Simulation summary

La2ThBe3Si3 in P63/mcm by PBEsol => PBEsol orientation-averaged coefficient of linear thermal expansion α at 300 K in the full quasiharmonic approximation 7.6 ppm/K, fraction of the positive thermal expansion canceled by negative-Grüneisen modes at 300 K (PBEsol) 0.0 %, PBEsol-calculated average linear TEC mismatch with a 8 × 10⁻⁶ K⁻¹ target in the range 300–1000 K 0.3 ppm/K
LaRh5Pd2Ga9 in I4mm, #107 by PBEsol => PBEsol orientation-averaged coefficient of linear thermal expansion α at 300 K in the full quasiharmonic approximation 13.1 ppm/K, fraction of the positive thermal expansion canceled by negative-Grüneisen modes at 300 K (PBEsol) 0.0 %
Ti2ZnC in P6_3/mmc, #194 by PBEsol, fully quasi-harmonic => PBEsol orientation-averaged coefficient of linear thermal expansion α at 300 K in the full quasiharmonic approximation 10.0 ppm/K
Y2Au2Cd in P4/mbm, #127 by PBEsol => PBEsol orientation-averaged coefficient of linear thermal expansion α at 300 K in the full quasiharmonic approximation 14.6 ppm/K, fraction of the positive thermal expansion canceled by negative-Grüneisen modes at 300 K (PBEsol) 2 %, mismatch between the PBEsol mean linear thermal expansion coefficient at 300 K and 21 × 10⁻⁶ K⁻¹ 7.6 ppm/K
ZrGe (zirconium monogermanide) in Fm-3m, #225 by PBEsol, fully quasi-harmonic => PBEsol orientation-averaged coefficient of linear thermal expansion α at 300 K in the full quasiharmonic approximation 8.0 ppm/K
Mo3Al8 in C2/m, #12 by PBEsol => PBEsol orientation-averaged coefficient of linear thermal expansion α at 300 K in the full quasiharmonic approximation 8.8 ppm/K, fraction of the positive thermal expansion canceled by negative-Grüneisen modes at 300 K (PBEsol) 0.0 %
half-Heusler DyPdBi by PBEsol => PBEsol orientation-averaged coefficient of linear thermal expansion α at 300 K in the full quasiharmonic approximation 11.7 ppm/K, fraction of the positive thermal expansion canceled by negative-Grüneisen modes at 300 K (PBEsol) 0.0 %
PrRe2B2 in Fddd, #70 by PBEsol, fully quasi-harmonic => PBEsol orientation-averaged coefficient of linear thermal expansion α at 300 K in the full quasiharmonic approximation 5.2 ppm/K